Computed values

Within r2SCAN meta-GGA, YCuAuIn (space group F-43m, No. 216) is found to have a mean atomic volume of 20 Å³ per atom.
Within r²SCAN+U, MgZn2Mn3O8 (space group P1, No. 1) is found to have a closest Mn–O contact distance of 1.89 Å, a closest Zn–O contact distance of 1.91 Å and a closest Mg–O contact distance of 2.03 Å.